{"formula": "a-SiO2 after densification", "case": "one NH3 molecule, bottleneck geometry for a single cell: centre to nearest atom of the empty glass 1.9 Å, ring composition 8 Si and 8 O, shortest guest–glass separation H···O 1.99 Å", "xc": "r²SCAN+rVV10", "remark": "not checked against measurements; the glass is a bond-switching model", "permeation barrier (highest point on the lowest-barrier path through the glass, relative to the free gas) [eV]": 0.79, "diffusion barrier (highest point on the lowest-barrier path through the glass, relative to the lowest-energy site) [eV]": 1.40, "zero-point vibrational energy correction to the permeation barrier height [eV]": 0.14}
{"formula": "porous organosilicate glass (SiCOH) with two methyl groups to three Si (modelled as Si27C18O45H54)", "case": "one Kr atom, at one cell's bottleneck, centred 3.04 Å from the nearest atom of the undisturbed glass, closest contact Kr to H 3.08 Å", "xc": "PBE0-D3(BJ) on r²SCAN+rVV10 geometries", "remark": "not checked against measurements; the glass is a bond-switching model; what the saddle joins is unconfirmed; a lower path may be missing; the top is approximate, as no saddle converged", "permeation barrier (highest point on the lowest-barrier path through the glass, relative to the free gas) [eV]": -0.13, "diffusion barrier (highest point on the lowest-barrier path through the glass, relative to the lowest-energy site) [eV]": 0.09}
{"formula": "amorphous Ta2O5", "case": "one He atom, at one cell's bottleneck, in a ring of 5 Ta and 5 O atoms, centred 1.88 Å from the nearest atom of the undisturbed glass, closest contact He to O 2.15 Å", "xc": "r²SCAN on r²SCAN+rVV10 geometries", "remark": "not checked against measurements; a learned potential made the glass", "permeation barrier (highest point on the lowest-barrier path through the glass, relative to the free gas) [eV]": 0.80, "diffusion barrier (highest point on the lowest-barrier path through the glass, relative to the lowest-energy site) [eV]": 0.74}
{"formula": "fluorinated silicate glass (SiOF) containing 7 at.% F (Si36F8O68 cell)", "case": "one Ar atom, bottleneck geometry for a single cell: centre to nearest atom of the empty glass 2.01 Å, ring composition 7 Si and 7 O, shortest guest–glass separation Ar···O 2.72 Å", "xc": "r²SCAN+rVV10", "remark": "not checked against measurements; the glass is a bond-switching model", "permeation barrier (highest point on the lowest-barrier path through the glass, relative to the free gas) [eV]": 0.80, "diffusion barrier (highest point on the lowest-barrier path through the glass, relative to the lowest-energy site) [eV]": 1.08, "zero-point vibrational energy correction to the permeation barrier height [eV]": 0.02}
{"formula": "Si32P4O74 model of phosphosilicate glass with one phosphorus atom per eight silicon atoms", "case": "one Kr atom, one amorphous cell, at its Si7P2O9 ring bottleneck, nearest atom 1.93 Å from the center in the gas-free matrix, minimum penetrant–matrix distance Kr–O 2.66 Å", "xc": "r²SCAN+rVV10", "remark": "not checked against measurements; the glass is a bond-switching model", "permeation barrier (highest point on the lowest-barrier path through the glass, relative to the free gas) [eV]": 1.88, "diffusion barrier (highest point on the lowest-barrier path through the glass, relative to the lowest-energy site) [eV]": 2.14, "zero-point vibrational energy correction to the permeation barrier height [eV]": 0.02}
{"formula": "amorphous SiOCN (hydrogen content 11 at.%, cell composition Si40O40N18C10H14)", "case": "one CO molecule, at one cell's bottleneck, in a ring of 9 Si, 3 C, 3 N and 3 O atoms, centred 2.23 Å from the nearest atom of the undisturbed glass, closest contact O to H 2.38 Å", "xc": "PBE0-D3(BJ) on r²SCAN+rVV10 geometries", "remark": "not checked against measurements; the glass is a bond-switching model; for the intact gas, which may also react with the glass; the barrier is only a lower bound for its path", "permeation barrier (highest point on the lowest-barrier path through the glass, relative to the free gas) [eV]": 0.68, "diffusion barrier (highest point on the lowest-barrier path through the glass, relative to the lowest-energy site) [eV]": 1.05}
{"formula": "amorphous H12Si108 (a-Si:H, 10 at.% H)", "case": "one Ne atom", "xc": "PBE0-D3(BJ) on r²SCAN+rVV10 geometries", "remark": "not checked against measurements; a learned potential made the glass; in some cells the top is approximate, as no saddle converged", "5-cell median of the bottleneck energy on the easiest permeation path through the glass, relative to the permeant in vacuum [eV]": 2.16, "migration barrier from the lowest-energy site to the highest saddle point on the most favorable path through the glass, median across 5 simulation cells [eV]": 1.81}
{"formula": "carbon-bridged OSG (SiCOH) with bridging CH2:O = 1:3 (model Si32C16O48H32)", "case": "one N2 molecule, at the diffusion bottleneck of one supercell, ring containing 8 Si, 2 C and 6 O, centred 1.65 Å from the nearest atom of the undistorted network, closest approach N···H 2.45 Å", "xc": "rev-vdW-DF2 on r²SCAN+rVV10 geometries", "remark": "not checked against measurements; the glass is a bond-switching model", "permeation barrier (highest point on the lowest-barrier path through the glass, relative to the free gas) [eV]": 0.69, "diffusion barrier (highest point on the lowest-barrier path through the glass, relative to the lowest-energy site) [eV]": 0.95}
{"formula": "amorphous Si42C10O64 cell representing H-free SiOC with 9 at.% C", "case": "one N2 molecule", "xc": "PBE0-D3(BJ) on r²SCAN+rVV10 geometries", "remark": "not checked against measurements; the glass is a bond-switching model; for the intact gas, which may also react with the glass; in some cells the top is approximate, as no saddle converged", "5-cell median of the bottleneck energy on the easiest permeation path through the glass, relative to the permeant in vacuum [eV]": 0.62, "migration barrier from the lowest-energy site to the highest saddle point on the most favorable path through the glass, median across 5 simulation cells [eV]": 0.94}
{"formula": "hydrogenated amorphous silicon carbide (SiC:H) with 42% H (modelled as Si40C44H60)", "case": "one CO2 molecule, at one cell's bottleneck, centred 1.45 Å from the nearest atom of the undisturbed glass, closest contact O to H 2.07 Å", "xc": "rev-vdW-DF2 on r²SCAN+rVV10 geometries", "remark": "not checked against measurements; the glass is a bond-switching model; for the intact gas, which may also react with the glass; the barrier is only a lower bound for its path", "permeation barrier (highest point on the lowest-barrier path through the glass, relative to the free gas) [eV]": 1.90, "diffusion barrier (highest point on the lowest-barrier path through the glass, relative to the lowest-energy site) [eV]": 2.30}
{"formula": "a-Si4O5N2", "case": "one HF molecule, one amorphous cell, at its Si8N1O7 ring bottleneck, nearest atom 2.34 Å from the center in the gas-free matrix, minimum penetrant–matrix distance H–O 1.80 Å", "xc": "r²SCAN+rVV10", "remark": "not checked against measurements; a learned potential made the glass; for the intact gas, which may also react with the glass; one of the path's saddles is unconfirmed, so the barrier may be too low; the top is approximate, as no saddle converged", "permeation barrier (highest point on the lowest-barrier path through the glass, relative to the free gas) [eV]": -0.04, "diffusion barrier (highest point on the lowest-barrier path through the glass, relative to the lowest-energy site) [eV]": 0.56, "zero-point vibrational energy correction to the permeation barrier height [eV]": 0.07}
{"formula": "BPSG dielectric containing three boron and two phosphorus atoms per 14 silicon atoms (represented by Si28B6P4O75)", "case": "one CO molecule, one amorphous cell, at its Si7B2O9 ring bottleneck, nearest atom 2.34 Å from the center in the gas-free matrix, minimum penetrant–matrix distance C–O 2.61 Å", "xc": "r²SCAN+rVV10", "remark": "not checked against measurements; the glass is a bond-switching model", "permeation barrier (highest point on the lowest-barrier path through the glass, relative to the free gas) [eV]": 0.42, "diffusion barrier (highest point on the lowest-barrier path through the glass, relative to the lowest-energy site) [eV]": 0.73, "zero-point vibrational energy correction to the permeation barrier height [eV]": 0.05}
{"formula": "a-Al2O3", "case": "one He atom, bottleneck geometry for a single cell: centre to nearest atom of the empty glass 1.91 Å, ring composition 4 Al and 4 O, shortest guest–glass separation He···O 2.05 Å", "xc": "PBE0-D3(BJ) on r²SCAN+rVV10 geometries", "remark": "not checked against measurements; a learned potential made the glass", "permeation barrier (highest point on the lowest-barrier path through the glass, relative to the free gas) [eV]": 1.51, "diffusion barrier (highest point on the lowest-barrier path through the glass, relative to the lowest-energy site) [eV]": 1.35}
{"formula": "amorphous Si2N2O", "case": "one Ne atom", "xc": "rev-vdW-DF2 on r²SCAN+rVV10 geometries", "remark": "not checked against measurements; a learned potential made the glass", "5-cell median of the bottleneck energy on the easiest permeation path through the glass, relative to the permeant in vacuum [eV]": 1.92, "migration barrier from the lowest-energy site to the highest saddle point on the most favorable path through the glass, median across 5 simulation cells [eV]": 1.79}
{"formula": "Si30C10O55H30 supercell representing OSG (SiCOH) with 1 terminal methyl per 3 Si", "case": "one H2O molecule, bottleneck geometry for a single cell: centre to nearest atom of the empty glass 2.58 Å, ring composition 10 Si and 10 O, shortest guest–glass separation H···O 1.86 Å", "xc": "rev-vdW-DF2 on r²SCAN+rVV10 geometries", "remark": "not checked against measurements; the glass is a bond-switching model", "permeation barrier (highest point on the lowest-barrier path through the glass, relative to the free gas) [eV]": 0.07, "diffusion barrier (highest point on the lowest-barrier path through the glass, relative to the lowest-energy site) [eV]": 0.57}
{"formula": "hydrogenated amorphous silicon carbonitride (SiCN:H) with 39% H (modelled as Si36N22C28H54)", "case": "one Xe atom, at one cell's bottleneck, centred 1.57 Å from the nearest atom of the undisturbed glass, closest contact Xe to H 2.81 Å", "xc": "rev-vdW-DF2 on r²SCAN+rVV10 geometries", "remark": "not checked against measurements; the glass is a bond-switching model", "permeation barrier (highest point on the lowest-barrier path through the glass, relative to the free gas) [eV]": 0.53, "diffusion barrier (highest point on the lowest-barrier path through the glass, relative to the lowest-energy site) [eV]": 0.87}